DFT results

When an O atom (bonded to 1 In and 3 Zn at 1.90 to 2.18 Å) in amorphous InGaZnO4 (defect-free, quenched sample 8) is calculated with HSE06 on r²SCAN geometries (remark: such values missed their lab check; a learned potential made the glass), the ¹⁷O C_Q is 0.60 MHz.
When the complex formed by silicon substituting for hafnium and nitrogen substituting for oxygen in monoclinic HfO$_{2}$ (lowest-energy structure taken separately for each charge) is calculated with HSE06 hybrid DFT (remark: the supercell may bias an open shell's anisotropy; a charge isn't stable at this strain; not checked against measurements), the CTL (+3/+2) referenced to the valence band edge, cell volume changed hydrostatically by -1.5% is 2.238 eV, the CTL (+3/+2) referenced to the valence band edge, +2% in-plane biaxial strain on (001) is 2.273 eV and the defect level E(+3/+2) − E$_{v}$, uniaxially stressed along [100] to +1% strain is 2.224 eV.
When vacancy-assisted diffusion of substitutional titanium on germanium sites in rutile GeO$_{2}$ (path: the lowest for long-range travel along one line, charge -4) is calculated with DFT (PBEsol) (remark: a rival form or path lies close; not checked against measurements), the migration volume ΔV$_{m}$ = ∂E$_{m}$/∂P is 2.7 Å³, the dE_m/dε for in-plane biaxial strain, (001) plane (ε > 0 in tension) is -33 meV/%, the smallest signed change in migration barrier per unit tensile strain over all orientations, uniaxial stress along [100] is -120 meV/% and the max. dE_m/dε over orientations (uniaxial stress ∥ [100], tensile ε > 0) is 103 meV/%.
We ran HSE06 hybrid DFT on the complex formed by boron substituting for silicon and boron substituting for silicon in beta-Si$_{3}$N$_{4}$ in #176 (charge -1, spin 1/2, about Cs symmetry, nucleus: N with 1 B at 1.59 Å and 2 Si at 1.73 Å, 2.65 Å from the atom with the most spin, mean of 2 alike) and found that its isotropic part of the nitrogen-14 hyperfine tensor is 3.26 MHz, its ¹⁴N dipolar HFCC A$_{dip}$ (A∥ = A$_{iso}$ + 2A_dip) is 1.15 MHz, its ¹⁴N nuclear quadrupole coupling constant is -2.65 MHz, its quadrupolar asymmetry parameter η$_{Q}$ is 0.39, its Voronoi spin population of the atom is 0.017 electrons and its s contribution to the site's PAW-sphere spin magnetisation is 0.001 electrons.
We ran DFT-LDA on orthorhombic antipolar Hf$_{0.5}$Zr$_{0.5}$O$_{2}$ (space group No. 61, Pbca) containing yttrium on 6.25% of its cation sites and charge-balancing oxygen vacancies on 1.56% of its O sites (coherent with the (001) plane of the polar phase at -2% biaxial strain, in its own most stable orientation, one SQS supercell (Hf$_{15}$Zr$_{15}$Y$_{2}$O$_{63}$)) (remark: not checked against measurements) and found that its shortest cell edge in the pseudocubic setting is 4.912 Å, its second-longest pseudocubic lattice parameter is 5.103 Å and its longest edge of the pseudocubic cell is 5.215 Å.
We ran HISS on antimony substituting for gallium in GaN (overall spin moment 1 μB when the defect charge is +1, 0 μB when it is 0) (remark: such values missed their lab check) and found that its E$_{opt}$ (vertical), electron photoionization to the conduction band from charge 0 is 2.46 eV and its vertical luminescence energy for valence-band hole capture, initial defect charge 0 is 1.60 eV.
We ran DD-PBE0 on one H substituting for O in amorphous In-Ga-Zn oxide (In:Ga:Zn = 1:1:4) (remark: a learned potential made the glass; not checked against measurements; leaves out levels buried in the valence band; some of its traps are shallow in r2SCAN, and may ionise in a larger cell) and found that its standard deviation over sites of the occupied Kohn-Sham defect level, charge -1 is 0.45 eV.
We ran r²SCAN+rVV10//rev-vdW-DF2 on CH$_{3}$CN(ads) on Mo(110) (remark: the same calculation in rev-vdW-DF2 missed its lab check) and found that its adsorption energy (negative values indicate binding) is -3.49 eV and its ΔE$_{form}$ with CH$_{4}$, NH$_{3}$ and H$_{2}$ gases as the energy reference is 0.34 eV.
When the reaction CoCp(CO)2 → Co(C5H5)(CO)* + CO (CoCp(CO)2 = dicarbonyl(cyclopentadienyl)cobalt) on amorphous SiO$_{2}$ with a methylated surface, used as a model of SiOCH, having 2.8 Si-CH$_{3}$ and 1.4 OH per square nanometer (lateral cell area 1.45 nm², under 10 Pa of gas) is calculated with transition-state theory on ωB97M-V//r²SCAN+rVV10 (remark: r2SCAN+rVV10 missed its lab check on sticking probabilities; one patch of a glass that a learned potential made; the slab may have a lower form; with estimated vibrations), the log10(r$_{net}$ / s⁻¹) per site at 150 °C, competing reactions neglected is -13.3, the log10(r$_{net}$ / s⁻¹) per site at 250 °C, competing reactions neglected is -10.9, the log10(r$_{net}$ / s⁻¹) per site at 350 °C, competing reactions neglected is -9.2 and the log10(r$_{net}$ / s⁻¹) per site at 450 °C, competing reactions neglected is -8.0.
We ran r²SCAN+rVV10 on AlN, layered hexagonal, buckling suppressed by constraint, cation-site dopants Zn (8.33%) and Si (8.33%) (fully relaxed, single Al$_{40}$Zn$_{4}$Si$_{4}$N$_{48}$ SQS) and found that its effective coordination number around N is 4.5 and its mean bond distance of N to its bonded neighbours is 1.935 Å.
When NbRuP in #62 (geometry optimized at the r²SCAN level, axis convention b < a < c) is calculated with LAK, the (ρ₀λ)_a, constant mean free path is 37.9 ×10⁻¹⁶ Ω m², the (ρ₀λ)_b, constant mean free path is 33.2 ×10⁻¹⁶ Ω m², the ρ₀λ product along c (constant mean free path approximation) is 64.3 ×10⁻¹⁶ Ω m² and the ρ$_{0λ}$ from the directionally averaged conductivity in the constant-mean-free-path approximation is 41.7 ×10⁻¹⁶ Ω m².
When one He atom in B- and P-doped silica glass with B:P:Si = 3:2:14 (simulated as Si$_{28}$B$_{6}$P$_{4}$O$_{75}$) (at one cell's bottleneck, in a ring of 5 Si, 3 B, 1 P and 9 O atoms, centred 1.91 Å from the nearest atom of the undisturbed glass, closest contact He to B 2.22 Å) is calculated with rev-vdW-DF2 on r²SCAN+rVV10 geometries (remark: not checked against measurements; the glass is a bond-switching model), the activation energy for permeation, from the gas phase to the top of the easiest path through the glass is 0.40 eV and the activation energy for diffusion, from the most stable site to the top of the easiest path through the glass is 0.47 eV.
In the lab, ReO3 (Pm-3m) shows a = 3.734 Å (simple cubic). When cubic ReO$_{3}$ in #221 is calculated with DFT (PBEsol), the lattice constant a is 3.746 Å.
We ran RPBE//rev-vdW-DF2 on the cyclic adsorbate cyclo[C(CO)CHCHCHCH] on a Rh(211) slab (remark: the same calculation in rev-vdW-DF2 missed its lab check on binding energies) and found that its adsorption free energy in the harmonic approximation at 200 °C and 10 Pa is -0.54 eV, its adsorption free energy in the harmonic approximation at 300 °C and 10 Pa is -0.23 eV and its adsorption free energy in the harmonic approximation at 400 °C and 10 Pa is 0.08 eV.
We ran ωB97X-D3(BJ) on gaseous SnCl3(O2CH)⁺ (doublet, rearranged, cation of: trichloro(formato)tin) and found that its ZPE is 0.737 eV, its ω$_{min}$ (harmonic) is 44 cm-1 and its highest harmonic frequency ω$_{max}$ is 3037 cm-1.
When a Ga atom (with a share of the trapped electrons; neighbours O at 1.89, 1.94 and 1.95 Å; nearest metal Ga at 2.49 Å; 1.63 Å from the defect) at an O vacancy holding one H (charge -1; as H on metal; the missing O was bonded to 3 Ga; nearest metals Ga at 1.6 Å, Ga at 1.6 Å, Ga at 2.1 Å, Ga at 3.3 Å and Ga at 3.4 Å) in amorphous Ga$_{2}$O$_{3}$ is calculated with HSE06 ΔSCF on r²SCAN geometries (remark: not checked against measurements; a learned potential made the glass; metals trap two of the electrons, and in HSE06 such forms are almost never as stable as charge +1; without the cell's charged background, about 0.2 eV higher per unit of positive charge), the ΔE$_{B}$(Ga 2p) with respect to the pristine-film Ga average is -0.17 eV.
We ran ωB97M-V//ωB97X-D3(BJ) on the gas-phase dissociation of the weakly bound complex InH$_{3}$(NH$_{3}$)⁻ into InH$_{2}$(NH$_{3}$) and H⁻ (remark: not checked against measurements) and found that its dissociation energy at 0 K is 2.44 eV.
When the gas-phase dissociative ionization e⁻ + C6HF5 → C6HF4 (SMILES Fc1[c]cc(F)c(F)c1F) + F⁺ + 2 e⁻ (parent molecule: pentafluorobenzene) is calculated with PBE0-D3(BJ)//ωB97X-D3(BJ), the thermodynamic energy threshold E$_{thr}$ at 0 K is 22.66 eV.
When the reaction NiHCl* → NiCl* + H* on Al/Ni-terminated NiAl(110) is calculated with rev-vdW-DF2 (remark: this method missed its lab check), the forward barrier E$_{a}$,fwd, referenced to the adsorbed reactant is 0.31 eV.
When an anatase TiO$_{2}$/HfO$_{2}$ (001) superlattice (3 and 1 cation planes in turn, stress-free, space group C2, the ideal anatase cell's axes a ≤ b) is calculated with DFT (PBEsol) (remark: not checked against measurements; functionals disagree on whether it's polar), the average Ti polar off-centering along a is 0.019 Å, the average polar displacement of Ti along b is 0.019 Å and the site-averaged Ti polar displacement δ$_{c}$ is 0.000 Å.
When an O atom (in Cl2MoO2; bonded to Mo) of reacted MoO2Cl2 (turned into Cl3MoO2 (with Cl from the slab, on Si)) on chlorine-passivated Si(100)-2×1 surface with a single Cl on every dimer atom (coverage 0.85 × 10¹⁴ cm⁻²) is calculated with r²SCAN+rVV10 (remark: other products may be lower), the internuclear distance of the oxygen-molybdenum bond is 1.65 Å and the perpendicular height above the outermost heavy atom of the adsorbate-free substrate is 1.5 Å.
When gaseous SbO2(OH) (name: hydroxodioxoantimony) is calculated with binary-encounter-Bethe (BEB) theory on Hartree-Fock orbitals with an ωB97M-V threshold (remark: not checked against measurements), the Maxwellian electron-impact ionization rate coefficient at T$_{e}$ = 2 eV is 6.8e-17 m³/s, the Maxwellian electron-impact ionization rate coefficient at T$_{e}$ = 3 eV is 7.8e-16 m³/s, the Maxwellian electron-impact ionization rate coefficient at T$_{e}$ = 5 eV is 6.7e-15 m³/s and the Maxwellian electron-impact ionization rate coefficient at T$_{e}$ = 10 eV is 4.2e-14 m³/s.
We ran r²SCAN-D4//ωB97X-D3(BJ) on the gas-phase dissociation SiMe2(OSiMe3)2 → SiMe2(OSiMe3) + OSiMe3 (parent molecule: octamethyltrisiloxane) (remark: not checked against measurements) and found that its dissociation energy at 0 K is 5.73 eV.
When the hop of a host Si atom into an adjacent Si vacancy in HfSi in #62 (jump distance 3.77 Å, fractional displacement (0, 1, 0)) is calculated with r²SCAN + a wind-force scattering model (remark: this method missed its lab check; its sign is often wrong in transition metals), the electromigration wind-force coefficient K, Z*$_{wind}$ × ρ, with j parallel to the jump vector (negative = force in the direction of electron flow) is 277 μΩ-cm.